Computed values

Task: estimate the HSE06 result for a missing selenium atom (v_Se) in wurtzite CdSe (remark: further charges may be stable).
Answer: transition level above valence band (+2/0) 1.10 eV and transition level below conduction band (+2/0) 0.48 eV

Q: What does r2SCAN+rVV10 with HSE06 band edges give for Zr on Bi's site in BiF5 in I4/m?
A: The transition level above valence band (+1/0) is 1.20 eV, the transition level below conduction band (+1/0) is 2.92 eV, the transition level above valence band (0/-1) is 2.79 eV and the transition level below conduction band (0/-1) is 1.33 eV.

Q: What does HSE06 give for a missing oxygen atom (v_O) in Bi2Ti4O11 in C2/c (Wyckoff site 8f, x = 0.18, y = 0.26, z = 0.72) (remark: further charges may be stable)?
A: The transition level above valence band (+2/0) is 2.76 eV and the transition level below conduction band (+2/0) is 0.84 eV.

Q: What does HSE06 give for a missing oxygen atom (v_O) in La3YO6 in R-3 (Wyckoff site 18f, x = 0.03, y = 0.21, z = 0.41) (remark: further charges may be stable)?
A: The transition level above valence band (+2/+1) is 3.00 eV, the transition level below conduction band (+2/+1) is 2.39 eV, the transition level above valence band (+1/0) is 4.16 eV and the transition level below conduction band (+1/0) is 1.22 eV.

Q: What does r2SCAN with HSE06 band edges give for a selenium antisite on the zinc site (Se_Zn) in ordered ZnSe0.2S0.8 in I-4m2 (4e site (0, 0, 0.2))?
A: The transition level above valence band (-1/-2) is 2.28 eV and the transition level below conduction band (-1/-2) is 0.77 eV.

Task: estimate the r2SCAN with HSE06 band edges result for Li on Ca's site in BaCa2Si3O9 in P-1 (site 2i at 0.27 0.22 0.49) (remark: further charges may be stable).
Answer: transition level above valence band (0/-1) 1.71 eV and transition level below conduction band (0/-1) 4.80 eV

Q: What does DD-RSH-CAM give for a sodium substitutional on germanium (Na_Ge) in α-GeTe in R3m?
A: The transition level above valence band (0/-1) is 0.00 eV and the transition level below conduction band (0/-1) is 0.56 eV.

Task: estimate the DD-RSH-CAM result for Sn on Bi's site in orthorhombic BiSbSe3 in Pnma (remark: further charges may be stable).
Answer: transition level above valence band (+1/-1) 0.47 eV and transition level below conduction band (+1/-1) 0.80 eV

Q: What does HSE06 give for a missing calcium atom (v_Ca) in Ca2MgAs2 in Cmc2_1 (Wyck. 4a, frac. coords. 0 0.03 0) (remark: further charges may be stable)?
A: The transition level above valence band (+2/-2) is 0.22 eV and the transition level below conduction band (+2/-2) is 1.68 eV.

Task: estimate the r2SCAN+rVV10 with HSE06 band edges result for a missing selenium atom (v_Se) in AgInSeS in Cc.
Answer: transition level above valence band (+2/0) 0.23 eV and transition level below conduction band (+2/0) 1.00 eV

Q: What does DD-RSH-CAM give for an aluminum substitutional on silicon (Al_Si) in Ru2Si3 in Pbcn (on the 8d position, fractional coordinates 0.18, 0.06, 0.59)?
A: The transition level above valence band (0/-1) is 0.00 eV and the transition level below conduction band (0/-1) is 0.87 eV.

Task: estimate the HSE06 result for a missing oxygen atom (v_O) in rutile HfO2 in P4_2/mnm (remark: further charges may be stable).
Answer: transition level above valence band (+2/+1) 3.34 eV, transition level below conduction band (+2/+1) 2.30 eV, transition level above valence band (+1/0) 4.05 eV and transition level below conduction band (+1/0) 1.59 eV

Q: What does r2SCAN with HSE06 band edges give for a missing boron atom (v_B) in B2CS in I-42d?
A: The transition level above valence band (+1/0) is 0.12 eV, the transition level below conduction band (+1/0) is 2.10 eV, the transition level above valence band (0/-1) is 0.66 eV and the transition level below conduction band (0/-1) is 1.56 eV.

Task: estimate the HSE06 result for interstitial barium (Ba_i) in BaSc2Te4 in Pnma (remark: further charges may be stable).
Answer: transition level above valence band (+2/+1) 0.95 eV, transition level below conduction band (+2/+1) 0.09 eV, transition level above valence band (+1/0) 1.02 eV and transition level below conduction band (+1/0) 0.02 eV

Task: estimate the DD-RSH-CAM result for a nitrogen substitutional on tellurium (N_Te) in CsLiHgTe2 in I-4m2.
Answer: transition level above valence band (+1/0) 0.14 eV, transition level below conduction band (+1/0) 1.82 eV, transition level above valence band (0/-1) 1.62 eV and transition level below conduction band (0/-1) 0.34 eV

Task: estimate the HSE06 result for Al on B's site in Al4B6O15 in R3 (site 9b at 0.2 0.14 0.66).
Answer: transition level above valence band (0/-2) 6.13 eV and transition level below conduction band (0/-2) 1.63 eV